| Formula | Space group | System | Functional | Remark | Result |
|---|---|---|---|---|---|
| In5GaAs5Sb | No. 8 | neutral As_i defect, 36-atom cell, from the pure elements | BEEF-vdW | doubtful: it includes the strain energy of another functional's geometry | defect formation enthalpy ΔH_f 2.50 eV |
| Au2Zn2In | No. 139 | Sn_In defect, 1 in 5 | r2SCAN+SOC | doubtful: it includes the strain energy of another functional's geometry | substitution energy 0.26 eV |
| elemental rubidium | - | (001)-oriented slab, about 11 Å thick, with In for the outermost Rb | HSE | - | calculated band gap E_g 0.00 eV |
| TaNbO5 | No. 11 | N_O defect (next to 3 Nb), 10% N | GGA-PBEsol | doubtful | net spin magnetisation per cell 0.458 μ_B; largest local magnetic moment (spin contribution) 0.254 μ_B |
| Pb6S5Te | No. 12 | - | HSE | - | minimum interatomic distance 2.885 Å |
| Cd2HgSe3 | No. 4 | neutral Vac_Hg defect, 24-atom cell | GGA-PBEsol | doubtful | net spin magnetisation per cell 0.416 μ_B; largest local magnetic moment (spin contribution) 0.059 μ_B |
| LiLuS2 | No. 141 | (001) facet, 8.1 Å film | r²SCAN | - | EA 3.02 eV |
| Nb2W2Mo3 | No. 12 | - | r2SCAN+SOC | - | average DOS within approximately ±0.2 eV of the Fermi level 0.465 states/eV per atom |
| Ta4GeS7 | No. 8 | close pair | r2SCAN+rVV10 | - | shortest Ge–Ge distance 2.405 Å |
| CoRu5Ni6Cu3 | No. 157 | - | GGA-PBEsol | - | net spin moment 0.10 Bohr magnetons per atom |
| TiAlNb2C4 | No. 12 | - | r²SCAN | - | cell parameter a 10.25 Å; lattice constant b 3.108 Å; c-axis length 5.397 Å; volumetric mass density 6.053 g/cm^3; average nearest-neighbor distance ⟨d_NN⟩ 2.181 Å; ∠(a, c) of the conventional cell 99.81 deg |
| potassium hexafluoroiridate(IV) | No. 164 | neutral He_i defect, 27-atom cell | GW (G0W0 from r2SCAN) | doubtful | calculated width of the largest electronic gap close to E_F 3.256 eV |
| SrNiSO2 | Cmcm | - | GGA-PBEsol | - | E_form -1.37 eV per atom |
| Mg2PbS3 | P-3m1 | (11-20) surface, 5.7 Å film | WC | - | EA 4.31 eV |
| RbTlI2 | No. 160 | Hg_Tl defect, 1 in 7 | PET-OMat-S (machine-learned potential) | - | substitution energy 1.58 eV |
| 3R-copper indium oxide | - | Nb_In defect, 25% Nb | r2SCAN+rVV10 | doubtful: the moment doesn't fit the electron count, so bands are partly filled on this k-mesh | net spin magnetisation per cell 1.703 μ_B; largest local magnetic moment (spin contribution) 1.191 μ_B |
| LiScC2O6 | No. 148 | neutral C_i defect, 30-atom cell, from the pure elements | HSE | - | defect formation enthalpy ΔH_f 4.64 eV |
| In4NP3 | No. 156 | (11-20) facet, 10.0 Å film | PBEsol+D3 | doubtful: it includes the strain energy of another functional's geometry | E_surf 0.65 J m⁻² |
| Ru2RhNi2Al5 | No. 99 | (110) facet, 8.4 Å film | TM | - | average DOS within approximately ±0.2 eV of the Fermi level 0.577 states/eV per atom |
| CaHSBr | No. 186 | (11-20) facet, 6.5 Å film | HSE | - | calculated band gap E_g 4.83 eV |
| MgZn7O8 | No. 160 | Al_Zn defect (site 1 of 7), 1 in 21 | HSE | doubtful | calculated width of the largest electronic gap close to E_F 1.435 eV |
| RaSb2O6 | No. 162 | (10-11) facet, 11.0 Å film | r²SCAN | doubtful: the cell isn't fully relaxed | calculated minimum direct band gap 3.022 eV |
| Ti4TaGe3 | No. 140 | - | r²SCAN | - | cell parameter a 9.993 Å; c-axis length 5.170 Å |
| ZrTi5C6 | C2/m | P substituting for C (site 1 of 2), 1 in 18 | r²SCAN | - | cell parameter a 5.444 Å; lattice constant b 9.422 Å; c-axis length 5.436 Å; average nearest-neighbor distance at the 6-coordinate dopant site 2.352 Å; ΔV/V (per-atom volumes) 2.737 % |
| Zr2TiS6 | No. 12 | 2D sheet, 2 layers | HSE06+D3 | - | calculated minimum direct band gap 1.546 eV |
| Ba2LaNbO6 | No. 12 | Zn_Nb defect, 1 in 4 | RS-DDH | - | calculated occupied-unoccupied gap 0.000 eV; largest local magnetic moment (spin contribution) 0.191 μ_B |
| La2Zn2AlIn | No. 8 | - | GGA-PBEsol | - | isotropic aggregate V_S 2.425 km s⁻¹; Debye temperature from elastic wave velocities 280.0 K |
| PdV2S2Se4 | No. 12 | neutral Va_Se defect (3-fold site), 27-atom cell | rVV10 | - | average DOS within approximately ±0.4 eV of the Fermi level 0.423 states/eV per atom; spin polarisation of the electronic states near the Fermi level 10.15 %; net spin magnetisation per cell 1.515 μ_B; largest local magnetic moment (spin contribution) 0.548 μ_B |
| HgMg2S2Te | No. 156 | - | HSE | - | calculated band gap E_g 0.99 eV |
| InAlAsSb | Pmn21 | - | HSE | - | calculated minimum direct band gap 1.066 eV |
| Ti2RuFe2IrZnGa | No. 24 | - | MACE-MPA-0 (machine-learned potential) | - | E_form -0.43 eV per atom |
| TiMnAl2 | No. 123 | - | r²SCAN | - | cell parameter a 2.797 Å; c-axis length 7.653 Å |